Computed values

- CdSb2O4 [P42/mbc], temperature: 900, carriers: holes, doping: 19: AMSET, without screening, in r2SCAN with spin-orbit coupling p-type carrier mobility at 900 K computed with AMSET 0.0 cm²/Vs, S (AMSET, p = 10¹⁹ cm⁻³, T = 900 K) 574 μV/K, maximum p-type power factor at 900 K from AMSET 2.0 μW/(cm K²)
- FeAsP [Pmn2₁], temperature: 900, bands: hse06, carriers: holes, doping: 19: AMSET without the carriers' screening of phonons (r2SCAN's bands fitted to HSE06's, with spin-orbit coupling) p-type carrier mobility at 900 K computed with AMSET 24 cm²/Vs, AMSET-calculated p-type mobility at 900 K along the axis with the second-highest mobility 17 cm²/Vs, POP share of the total hole scattering rate at 900 K (pure crystal) 94 %, intrinsic hole–polar-phonon scattering rate at 900 K 80.7 per ps, μ_h (p = 10¹⁹ cm⁻³, 900 K, AMSET) 22 cm²/Vs, AMSET electrical conductivity at 900 K for a hole concentration of 10¹⁹ cm⁻³ 36 S/cm